{"compound": "the transition state of the gas-phase ligand exchange SiH2I2 + SiCl(CH3)3 → SiHClI2 + SiH(CH3)3", "system": "singlet path", "method": "ωB97X-D3(BJ)", "Si-H distance (forming bond) [angstrom]": 1.76, "Mayer bond order of the incipient Si···H bond": 0.32}